DFT results

reduced-density amorphous InGaZnO4 (ρ = 5.53 g cm⁻³), O atom (bonded to 3 In and 1 Ga; 3.36 Å from the defect) at an O vacancy holding one H (charge +1; as H on metal; the missing O was bonded to 3 In and 1 Ga; nearest metals Ga at 1.9 Å, In at 2.5 Å, In at 2.5 Å, In at 2.6 Å and Ga at 3.3 Å); DFT (r2SCAN) (remark: not checked against measurements; a learned potential made the glass; without the cell's charged background, about 0.2 eV higher per unit of positive charge; with the core hole its sign may differ); initial-state O 1s binding-energy shift (relative to its element's mean in the defect-free film) 0.11 eV; initial-state O 1s binding-energy shift (relative to the same atom without the defect) 0.15 eV